Computed values

Task: estimate the PBEsol result for a (11-20)-oriented surface of Al2Cu2Ag3 (R3m, rhombohedral) (4.2 Å thick film).
Answer: γ_surf 1.30 J/m^2

Task: estimate the PET-OMat-S (machine-learned potential) result for Ni3ZrHf (Cmc21, orthorhombic).
Answer: v_t (polycrystal) 2.093 km s⁻¹ and θ_D^el 283.7 K

Q: What does r2SCAN+rVV10 give for Ta-site Nb (NbTa) in sodium tetrathiotantalate (I-42m, tetragonal) (substituted fraction x = 1/5)?
A: The computed largest spacing between adjacent energy levels near the Fermi level is 2.966 eV and the computed ε(lowest unoccupied) − ε(highest occupied) is 2.966 eV.

Task: estimate the r2SCAN+rVV10 result for Hf6CN (P-31c, trigonal).
Answer: mean density of states in a window of roughly ±0.4 eV centred on E_F 0.662 states/eV per atom